Simulation summary

r²SCAN+rVV10 predicts that TlYTe₄ [I4/mcm] has a ρ of 6.72 g/cm^3, an energy relative to the most stable decomposition products of 13 meV per atom and an atomisation energy per atom of 3.60 eV per atom.